DFT results

When a neutral vacancy on the Nb sublattice (V_{Nb}) in a sheet of NbSe2 (biaxial strain ε∥ = +2.4%, cell size 36 atoms) is calculated with PBEsol, the thickness d from the bottommost to the topmost atom is 3.442 Å, the average displacement of first-nearest-neighbor atoms away from the defect site is 0.155 Å and the displacement d_max of the most displaced host atom is 0.158 Å.
We ran PBE on a Si atom occupying a Bi lattice site (Si_{Bi}) in a sheet of BiTeI (with 25% silicon and +0.75% equibiaxial strain in the sheet plane) and found that its thickness d from the bottommost to the topmost atom is 3.724 Å, its mean dopant–neighbour distance over the 6 closest atoms is 3.036 Å and its relative change in area per atom is 0.000 %.
When a neutral Bi-on-Sb antisite in a sheet of BiSbTe3 (20-atom cell) is calculated with PBEsol, the thickness d from the bottommost to the topmost atom is 7.486 Å, the average displacement of first-nearest-neighbor atoms away from the defect site is 0.059 Å and the displacement d_max of the most displaced host atom is 0.086 Å.
We ran LDA on a Re atom occupying a Mo lattice site (Re_{Mo}) in a sheet of MoTe2 (dopant: Re, 14.3%) and found that its thickness d from the bottommost to the topmost atom is 3.628 Å, its mean dopant–neighbour distance over the 6 closest atoms is 2.652 Å and its relative change in area per atom is 0.123 %.
We ran PBEsol on a P atom occupying a S lattice site (P_{S}) (site 1 of 3) in a sheet of ordered GeS1.5Se0.5 (dopant: P, 8.33%) and found that its thickness d from the bottommost to the topmost atom is 3.090 Å, its mean dopant–neighbour distance over the 3 closest atoms is 2.394 Å and its relative change in area per atom is -1.114 %.
When a neutral vacancy on the Se sublattice (V_{Se}) (next to 1 Bi and 5 Sb) in a sheet of BiSb3Se2Te4 (20 atoms/cell) is calculated with PBE, the thickness d from the bottommost to the topmost atom is 7.104 Å, the average displacement of first-nearest-neighbor atoms away from the defect site is -0.099 Å and the displacement d_max of the most displaced host atom is 0.297 Å.
We ran PBEsol on a neutral vacancy on the Al sublattice (V_{Al}) in a sheet of AlN (32 atoms/cell) and found that its thickness d from the bottommost to the topmost atom is 0.000 Å, its average displacement of first-nearest-neighbor atoms away from the defect site is 0.089 Å and its displacement d_max of the most displaced host atom is 0.089 Å.
We ran PBE on a neutral vacancy on the S sublattice (V_{S}) (site 1 of 5) in a sheet of ordered Sc2Se0.5S2.5 (30 atoms/cell) and found that its thickness d from the bottommost to the topmost atom is 6.316 Å, its average displacement of first-nearest-neighbor atoms away from the defect site is 0.115 Å and its displacement d_max of the most displaced host atom is 0.215 Å.